tetragonal RhAuCu2(110) (P4/mmm), 3.9 Å slab / DFT (LDA) / density of states within about 0.2 eV of the Fermi level: 1.362 states/eV per atom
trigonal Mn2Fe5Co (P3m1) / DFT-HSE06 / density of states within about 0.2 eV of the Fermi level: 0.747 states/eV per atom